Calculated properties

With PBE0-D3(BJ), we obtain for the gas-phase reaction TeH(NiPr2) → Te + HNiPr2 (remark: not checked against measurements; the products need a change of spin) a Δ‡H at 298 K (one step) of 127.2 kJ/mol and a ΔS‡ (298 K, 1 bar), one step of -5 J/(mol K). Calculations on the gas-phase reaction Sc(Me-amd)3 → Sc(CH3NC(CH3)NCH2)(Me-amd) + HMe-amd (HMe-amd: N,N'-dimethylacetamidine, Me-amd: N,N'-dimethylacetamidinate) with r²SCAN+rVV10//PBE0-D3(BJ) (remark: the same calculation in ωB97M-V missed its lab check on main-group barriers; the saddle lies below the separated products; a bond opens before this saddle, over an unknown barrier) yield a one-step enthalpy of activation, 298 K of 177.6 kJ/mol. Calculations on the gas-phase reaction CH3CH(OH)CH2NCH2 → CH3CHCHNCH2 + H2O with optB88-vdW//PBE0-D3(BJ) (remark: the same calculation in ωB97M-V missed its lab check on main-group barriers) yield a one-step enthalpy of activation, 298 K of 221.1 kJ/mol. With r²SCAN-D4//PBE0-D3(BJ), we obtain for the gas-phase reaction GaMe3 + H2O → GaMe2(OH) + CH4 (remark: not checked against measurements; the barrier from the reactants' complex may be much higher) an enthalpy of activation at 298 K (one step, relative to separated reactants) of 25.8 kJ/mol. With ωB97M-V//PBE0-D3(BJ), we obtain for the gas-phase reaction TiI4 + HF → TiFI3 + HI (remark: not checked against measurements; the barrier from the reactants' complex may be much higher) an enthalpy of activation at 298 K (one step, relative to separated reactants) of 34.0 kJ/mol, a one-step Gibbs activation energy at 298 K and 1 bar with respect to the free reactants of 71 kJ/mol, a one-step Gibbs activation energy at 500 K and 1 bar with respect to the free reactants of 97 kJ/mol and a one-step Gibbs activation energy at 700 K and 1 bar with respect to the free reactants of 122 kJ/mol. Calculations on the gas-phase reaction AlH2(OiPr) → AlH2(OH) + propene with CCSD(T)//PBE0-D3(BJ) (remark: not checked against measurements) yield a Δ‡H at 298 K (one step) of 265.1 kJ/mol. Calculations on the reaction of Al(C2H5)3 with HCl to form Al(C2H5)2Cl and C2H6 in the gas phase with PW6B95-D3(BJ)//ωB97X-D3(BJ) (remark: the same calculation in ωB97M-V missed its lab check on activation energies) yield an enthalpy of the singlet transition state relative to the separated reactants at 298 K of -12.4 kJ/mol. With PBE0-D3(BJ)//ωB97X-D3(BJ), we obtain for the oxidative addition reaction Rh(Me-amd)(CO)2(g) + NH3(g) → RhH(Me-amd)(NH2)(CO)2(g) (Me-amd: N,N'-dimethylacetamidinate) (remark: the same calculation in ωB97M-V missed its lab check on activation energies) an enthalpy of the singlet transition state relative to the separated reactants at 298 K of 171.5 kJ/mol. Calculations on the reaction of TaF5 with CH3OH to form Ta(CH3O)F4 and HF in the gas phase with CCSD(T)//ωB97X-D3(BJ) (remark: the same calculation in ωB97M-V missed its lab check on activation energies; the saddle lies below the separated products; its basis overbinds saddles with such heavy atoms, so the barrier is probably too low) yield an enthalpy of the singlet transition state relative to the separated reactants at 298 K of -16.0 kJ/mol. Calculations on the gas-phase reaction AlH2F → AlF + H2 with RPBE//ωB97M-V (remark: the same calculation in ωB97M-V missed its lab check on main-group barriers) yield a one-step enthalpy of activation, 298 K of 303.6 kJ/mol. Calculations on the gas-phase reaction Ga(OtBu) → Ga(OH) + Me2C=CH2 with PBE0-D3(BJ) (remark: not checked against measurements) yield a Δ‡H at 298 K (one step) of 248.0 kJ/mol and a ΔS‡ (298 K, 1 bar), one step of 2 J/(mol K). With r²SCAN-D4//PBE0-D3(BJ), we obtain for the gas-phase reaction AlH2Br → AlH + HBr (remark: not checked against measurements; the saddle lies below the separated products) a Δ‡H at 298 K (one step) of 263.6 kJ/mol.